DFT results

Within r2SCAN, intermetallic Fe6CoAl (R-3m, rhombohedral) (elements: metals) is found to have a formation energy of the most stable exchange antisite pair of -0.13 eV. Within G0W0 with the Wannier-Mott model (from r2SCAN), zinc-blende AlAs (F-43m) (remark: with the binding by the Wannier-Mott model) is found to have a lowest zero-momentum exciton energy EX (G0W0/BSE) of 3.23 eV. B1 TaC (rich: C) was studied in LDA, where its γ (most stable face and termination, C-rich limit) equals 1.90 J m⁻² and its work function of the most stable termination of the lowest-energy surface in the C-rich limit equals 3.95 eV. an intermetallic BaCu2Ga(11-26) slab (R-3m, rhombohedral) was studied in r2SCAN+rVV10, where its WF equals 2.95 eV. The (013) surface of MgCuAs (Pnma) was studied in r2SCAN, where its surface energy per unit area equals 0.77 J m⁻². Within r2SCAN+rVV10, a (001) slab of Pb7CdTi12O32 (lead cadmium titanium oxide) (Cm, monoclinic) is found to have a surface energy per unit area of 0.29 J m⁻². Cu2 Se2 Sn1 Te2 Zn1 (C2, monoclinic) was studied in r2SCAN+rVV10, where its density equals 5.92 g/cm3, its decomposition energy (negative if stable) equals 36 meV per atom and its atomization energy per atom equals 3.32 eV per atom. Within r2SCAN, chlorine dissolved at low concentration in ScC (scandium carbide) (Pnma, orthorhombic) is found to have an enthalpy of solution of Cl substituting for C of -0.10 eV, an enthalpy of solution of Cl substituting for C at the solubility limit of 3.84 eV and a ΔV per Cl-for-C substitution of 11.5 Å^3. Within DD-r2SCANH with spin-orbit coupling, orthorhombic Sb2Se3 (Pnma) is found to have a calculated energy gap of 1.28 eV. When it is measured, the band gap is 1.2 eV (orthorhombic, 0 K, approximate). Ag2 Ge1 S1 Se2 (Cmc2_1, orthorhombic) was studied in the study of doping limits (r2SCAN+rVV10, against HSE06's band edges), where its depth of the n-type pinning level below the bottom of the conduction band equals 0.181 eV and its E_pin(p-type) − E_VBM equals -0.22 eV. Within r2SCAN, an intermetallic Tb2Ni2Sn(201) slab (P4/mbm, tetragonal) is found to have an oxygen adsorption energy calculated with the r²SCAN functional of -1.86 eV, a carbon adsorption energy calculated with the r²SCAN functional of 2.13 eV and a r2SCAN adsorption energy of C relative to that of O of 3.99 eV. Within r2SCAN, the (01-12) surface of Ba4Ir2O9 (P-3m1) is found to have a WF of 3.38 eV.